DFT results

## H$_2$CuSeO$_5$ (P-1, triclinic), neutral O vacancy ($\mathrm{V_{O}}$) (site 5 of 5), supercell of 36 atoms
r²SCAN results
total spin magnetic moment of the cell: 4 μ_B
maximum atom-resolved spin moment: 0.743 μ_B

## zirconium orthogermanate (ZrGeO$_4$) (C2/c, monoclinic), Ag on the Zr site ($\mathrm{Ag_{Zr}}$), 1 out of 4
r²SCAN results
total spin magnetic moment of the cell: 1 μ_B
maximum atom-resolved spin moment: 0.318 μ_B